Calculated properties

Crystal	Symmetry	Method	Remark	Highest-frequency Γ mode without LO–TO splitting [1/cm]
In2GaAl2As5	No. 44	PET-OMAD-S (machine-learned potential)	without LO-TO splitting	362
Ti4AlSb	C2/m	GGA-PBEsol	without LO-TO splitting	306
VMo	No. 227	PET-OMAD-S (machine-learned potential)	without LO-TO splitting	300
Ta4GeSi	P4/mcc	PET-OMat-S (machine-learned potential)	without LO-TO splitting	418
Ir2RhCo3	No. 156	GGA-PBEsol	without LO-TO splitting	278
Ti5Ru4Cu	P4/m	PET-MAD-S 1.6 (machine-learned potential)	without LO-TO splitting	294
HfTi4C5	No. 87	GGA-PBEsol	without LO-TO splitting	695
Ta5Ru6Cu	Immm	GGA-PBEsol	without LO-TO splitting	220